First-principles data

tetragonal AlZn₂Nb (space group P4/mmm, No. 123) by r2SCAN -> frequency of the lowest Γ-point optical mode (negative values denote imaginary frequencies) 158.5 cm^-1
trigonal TiSn₂S₃Se₃ (space group P3m1, No. 156) by optB88-vdW -> frequency of the lowest Γ-point optical mode (negative values denote imaginary frequencies) -35.42 cm^-1
orthorhombic AlGa₂InSb₄ (space group Amm2, No. 38), -3% biaxial strain in the (100) plane by r2SCAN -> frequency of the lowest Γ-point optical mode (negative values denote imaginary frequencies) 34.05 cm^-1
monoclinic BiAgO₂ (space group C2/m, No. 12) by PBEsol -> frequency of the lowest Γ-point optical mode (negative values denote imaginary frequencies) 43.54 cm^-1
orthorhombic MgScTiCSn (space group Pmmm, No. 47) by PBEsol -> frequency of the lowest Γ-point optical mode (negative values denote imaginary frequencies) 127.9 cm^-1
tetragonal TiHf₂SiO₈ (space group I-4m2, No. 119) by r2SCAN -> frequency of the lowest Γ-point optical mode (negative values denote imaginary frequencies) 109.8 cm^-1, mean phonon thermal conductivity κ_ph at a temperature of 300 K 5.282 W/(m·K), lattice thermal conductivity perpendicular to the c axis at 300 K 5.143 W/(m·K), c-axis κ_lat at 300 K 5.561 W/(m·K), mean phonon thermal conductivity κ_ph at 300 K, excluding phonon-isotope scattering 5.296 W/(m·K)
2H delafossite AlCuO₂, -4.5% uniaxial strain along [1-100] by PBEsol -> frequency of the lowest Γ-point optical mode (negative values denote imaginary frequencies) 74.99 cm^-1, mean phonon thermal conductivity κ_ph at a temperature of 300 K 69.20 W/(m·K), lattice thermal conductivity perpendicular to the c axis at 300 K 62.55 W/(m·K), c-axis κ_lat at 300 K 82.49 W/(m·K), mean phonon thermal conductivity κ_ph at 300 K, excluding phonon-isotope scattering 70.41 W/(m·K); vs experiment: unstrained AlCuO2 (delafossite, R-3m): thermal conductivity = 3.5 W/(m K) (298 K), thermal conductivity = 3.5 W/(m K) (298 K, bulk material)
scheelite-type TcRbO₄ (space group I4₁/a, No. 88) by PET-OMAD-S (machine-learned potential) -> frequency of the lowest Γ-point optical mode (negative values denote imaginary frequencies) 46.82 cm^-1
tetragonal MoTa₂Si₂ (space group P4/mbm, No. 127) by PBEsol -> frequency of the lowest Γ-point optical mode (negative values denote imaginary frequencies) 93.80 cm^-1, ρ_ph(300 K) in the ab plane 40.10 μΩ-cm, phonon contribution to the c-axis resistivity at 300 K 58.34 μΩ-cm, electron-phonon mass enhancement parameter λ 0.621, 300 K electron mean free path 3.313 nm
trigonal AlIn₂NSb₂ (space group P3m1, No. 156) by PBEsol -> frequency of the lowest Γ-point optical mode (negative values denote imaginary frequencies) 27.59 cm^-1
Cd3ZnSe4 (space group R3m), at 3 GPa by Stillinger-Weber (force field) -> frequency of the lowest Γ-point optical mode (negative values denote imaginary frequencies) 50.23 cm^-1
tetragonal MgNaBN₂ (space group I-4m2, No. 119) by SevenNet-l3i5 (machine-learned potential) -> frequency of the lowest Γ-point optical mode (negative values denote imaginary frequencies) 145.4 cm^-1
MgF2 (space group Fd-3m) by PBEsol -> frequency of the lowest Γ-point optical mode (negative values denote imaginary frequencies) 34.18 cm^-1, average high-frequency dielectric constant 1.422, direction-averaged n(0) 1.192, signed birefringence (n_ε − n_ω) 0.000; vs experiment: MgF2 (P42/mnm): refractive index = 1.378 (at 1000 nm, Kodak Irtran 1), size of the birefringence = 0.012 (single crystal, at 589.3 nm); MgF2 (rutile, P42/mnm): electronic permittivity = 1.9
monoclinic SnZrO₄ (space group C2/c, No. 15) by r2SCAN -> frequency of the lowest Γ-point optical mode (negative values denote imaginary frequencies) 135.4 cm^-1, mean phonon thermal conductivity κ_ph at a temperature of 300 K 6.714 W/(m·K), mean phonon thermal conductivity κ_ph at 300 K, excluding phonon-isotope scattering 6.767 W/(m·K)
Ti2Co (space group I4/mcm) by PBEsol -> frequency of the lowest Γ-point optical mode (negative values denote imaginary frequencies) 125.0 cm^-1
WC-type ZrS, +2% biaxial strain in the (10-10) plane, other dimensions held by HSE06 -> frequency of the lowest Γ-point optical mode (negative values denote imaginary frequencies) 286.8 cm^-1
cubic V₂CuO₄ (space group Fd-3m, No. 227) by r2SCAN (remark: not the ground state) -> frequency of the lowest Γ-point optical mode (negative values denote imaginary frequencies) 115.9 cm^-1
trigonal Ti₂HfS₆ (space group P-31m, No. 162), on the lattice of HfNb2S6 by rVV10 -> frequency of the lowest Γ-point optical mode (negative values denote imaginary frequencies) 50.69 cm^-1
hexagonal Hf₂N₂Se (space group P6₃/mmc, No. 194) by r2SCAN -> frequency of the lowest Γ-point optical mode (negative values denote imaginary frequencies) 51.54 cm^-1, average high-frequency dielectric constant 8.581, direction-averaged n(0) 2.929, signed birefringence (n_ε − n_ω) 0.118
RbGeSbBr6 (space group P312), +1% uniaxial strain along [0001] by PBEsol -> frequency of the lowest Γ-point optical mode (negative values denote imaginary frequencies) 15.15 cm^-1, average high-frequency dielectric constant 4.050, direction-averaged n(0) 2.013, signed birefringence (n_ε − n_ω) -0.327
trigonal GaInAsBi (space group P3m1, No. 156), on the lattice of GaInAsSb by PBEsol -> frequency of the lowest Γ-point optical mode (negative values denote imaginary frequencies) 13.96 cm^-1
tetragonal Cu₂BaS₂ (space group I4₁/amd, No. 141), -3% biaxial strain in the (001) plane by PBEsol -> frequency of the lowest Γ-point optical mode (negative values denote imaginary frequencies) -30.64 cm^-1
cubic GaCuAuMg (space group F-43m, No. 216) by HSE06 -> frequency of the lowest Γ-point optical mode (negative values denote imaginary frequencies) 79.93 cm^-1
cubic Na₆OTe₂ (space group Fm-3m, No. 225) by PBEsol -> frequency of the lowest Γ-point optical mode (negative values denote imaginary frequencies) 27.36 cm^-1, signed birefringence (n_ε − n_ω) 0.000
Ag3AuSe2 (space group R32) by r2SCAN -> frequency of the lowest Γ-point optical mode (negative values denote imaginary frequencies) 25.50 cm^-1
trigonal TlCaO₆Br (space group P312, No. 149) by MACE-MPA-0 (machine-learned potential) -> frequency of the lowest Γ-point optical mode (negative values denote imaginary frequencies) 35.10 cm^-1
monoclinic CdPb₃S₄ (space group C2/m, No. 12) by LDA -> frequency of the lowest Γ-point optical mode (negative values denote imaginary frequencies) 53.43 cm^-1
monoclinic Zn₂K₃RbAs₂H₂ (space group Pm, No. 6), -2.4% uniaxial strain along [001] by r2SCAN -> frequency of the lowest Γ-point optical mode (negative values denote imaginary frequencies) 49.51 cm^-1, average high-frequency dielectric constant 5.205, direction-averaged n(0) 2.281
cubic CuMoZr₂ (space group Fm-3m, No. 225) by PET-OMAD-S (machine-learned potential) -> frequency of the lowest Γ-point optical mode (negative values denote imaginary frequencies) 148.6 cm^-1
tetragonal Ca₂Rb₂PAs (space group P4mm, No. 99) by PBEsol -> frequency of the lowest Γ-point optical mode (negative values denote imaginary frequencies) 47.14 cm^-1, average high-frequency dielectric constant 5.812, mean phonon thermal conductivity κ_ph at a temperature of 300 K 1.318 W/(m·K), lattice thermal conductivity perpendicular to the c axis at 300 K 1.596 W/(m·K), c-axis κ_lat at 300 K 0.762 W/(m·K), mean phonon thermal conductivity κ_ph at 300 K, excluding phonon-isotope scattering 1.329 W/(m·K)
hexagonal CoTiSi (space group P6₃mc, No. 186) by HSE06 -> frequency of the lowest Γ-point optical mode (negative values denote imaginary frequencies) 76.16 cm^-1
cubic AgSc₅S₈ (space group F-43m, No. 216) by PBEsol -> frequency of the lowest Γ-point optical mode (negative values denote imaginary frequencies) 81.24 cm^-1, signed birefringence (n_ε − n_ω) 0.000